First-principles data

crystal & space group & system & functional & remark & result \\
\hline
Li2CaI4 & C2/m & (110) surface, 17.3 Å film & HSE06 & - & theoretical energy gap 5.0 eV \\
Hf3TiS2Se6 & P3m1 & substitutional arsenic impurity at the selenium site (site 4 of 6), 1/18 substitution & LDA & doubtful: it includes the strain energy of another functional's geometry & substitution energy E_sub 1.8 eV \\
LaFeIn5 & P4/mmm & substitutional magnesium impurity at the indium site (12-fold site), 1/20 substitution & HISS & not the ground state; doubtful: the cells may be in different spin or electronic states, so their differences needn't come from the stated change & average DOS within approximately ±0.4 eV of the Fermi level 0.362 states/eV per atom; degree of spin polarisation around E_F 4.32 %; total spin moment m_s of the cell 10.98 μ_B; largest single-site spin moment (m_max) 2.970 μ_B \\
Pb6SSe2Te3 & P3m1 & substitutional indium impurity at the lead site (site 1 of 6), 1/18 substitution & PET-OMat-S (machine-learned potential) & - & substitution energy E_sub 0.5 eV \\
Rh2Pt5 & C2/m & (001)-oriented surface, slab thickness = 6.1 Å & OFR2 & - & average DOS within approximately ±0.2 eV of the Fermi level 1.851 states/eV per atom \\
IrRh4 & - & (110) film, about 8 Å thick ({210} on the underlying cubic axes) & mBEEF & - & average DOS within approximately ±0.2 eV of the Fermi level 1.333 states/eV per atom \\
WNi2 & P6/mmm & (10-10)-oriented surface, slab thickness = 10.5 Å & MEAM (force field) & - & surface energy γ 7.7 J/m2 \\
SrCaO2 & P4/mmm & (110)-oriented surface, slab thickness = 12.4 Å & HSE06 & - & valence band maximum below the vacuum level 4.5 eV \\
Mg3IrAu2 & P4/mmm & In substituting for Mg (next to 4 Au, 4 Ir and 6 Mg), 1 in 12 & r2SCAN+SOC & doubtful: the k-mesh, or the interpolation on it, may be too coarse & average DOS within approximately ±0.4 eV of the Fermi level 0.280 states/eV per atom \\
Li2CrO2F & P-3m1 & - & GGA-PBEsol & not the ground state & theoretical largest energy gap near the Fermi level 1.071 eV; theoretical highest occupied to lowest unoccupied eigenvalue gap 1.071 eV \\
Rb3GaF6 & P-1 & Si substituting for Ga, 1 in 4 & vdW-DF3-opt2 & - & theoretical largest energy gap near the Fermi level 5.613 eV; theoretical highest occupied to lowest unoccupied eigenvalue gap 0.000 eV \\
ZrMo2N3 & P63/mcm & neutral N vacancy, 36-atom cell & GGA-PBEsol & - & average DOS within approximately ±0.4 eV of the Fermi level 0.456 states/eV per atom \\
Sr4Zn & I4/m & - & r²SCAN & - & a 10.45 Å; unit-cell edge length c 4.091 Å; ρ_calc 3.094 g/cm^3; nearest-neighbor distance averaged over all atoms 3.409 Å; minimum distance between any two atoms 3.409 Å \\
KNa2VSe4 & I-42m & (100)-oriented surface, slab thickness = 3.7 Å & HSE06 & - & CBM depth below vacuum 3.6 eV \\
Zr2TiSe3Te3 & Cm & - & r2SCAN+D3(BJ) & - & ΔH_f -1.2 eV/atom \\
TiMnFeAl & F-43m & (110)-oriented surface, slab thickness = 4.1 Å & r²SCAN & doubtful & net magnetic moment μ 0.9 μ_B/atom \\